First-principles data

formula	system	theory	remark	log10 of the uptake rate ratio of Ru(0001) to SiOCH at 250 °C	log10 of the uptake rate ratio of Ru(0001) to SiOCH at 350 °C
Ru(0001) (bare) versus SiOCH, represented by methylated amorphous SiO2 with 2.8 Si–CH3 and 1.4 OH per nm²	initial uptake of bis(ethylcyclopentadienyl)ruthenium after the inhibitor benzotriazole (100 Pa; a full layer wherever it stays), precursor at 10 Pa	transition-state theory on rev-vdW-DF2//r²SCAN+rVV10 (no better than guessing on published processes)	this method missed its lab check on sticking probabilities; first steps on ideal surfaces, not a film's selectivity; one patch of a glass that a learned potential made; the slab may have a lower form; this approach missed its lab check on selectivity; uptake on Ru(0001) may be too high; uptake on SiOCH may be too high	17.5	14.3